[vdW-DF2] adsorbed MoO2Cl2 on bare Cu(100), coverage 0.99 per nm², intact (remark: at best metastable, as a reacted form is lower in r2SCAN+rVV10): shortest bond from adsorbate Mo to surface Cu = 2.65 Å